Computed values

compound; case; method; remark; result
trimethylsilylated α-cristobalite SiO2(101) (2.4 OSiMe3/nm², 2.4 OH/nm²); "C atom (in a molecule with no bond to the surface; bonded to 2 H, O and C) of intact adsorbed BuOH, coverage = 0.61/nm2"; HSE06 ΔSCF on r2SCAN+rVV10 geometries; "not checked against measurements; one of several forms of this termination"; core-level C 1s binding-energy shift (relative to C bonded to 2 H, O and C in gaseous BuOH) -1.08 eV
hydroxylated monoclinic HfO2(-111), with 2.3 terminal OH and 2.3 bridging OH per nm²; "C atom (bonded to 3 H and C; 1.9 Å above the adsorbate-free surface's top heavy atom; one of 7 alike) of intact adsorbed Hf(NEt2)4, coverage 0.57 per nm²"; HSE06 ΔSCF on r2SCAN+rVV10 geometries; "not checked against measurements; at best metastable, as a reacted form is lower"; core-level C 1s binding-energy shift (relative to C bonded to 3 H and C in gaseous Hf(NEt2)4) -0.78 eV